We ran PW91 on the (100) surface of PtPdSi (I-4m2) (4.1 Å film) and found that its mean density of states in a window of roughly ±0.2 eV centred on EF is 0.423 states/eV per atom.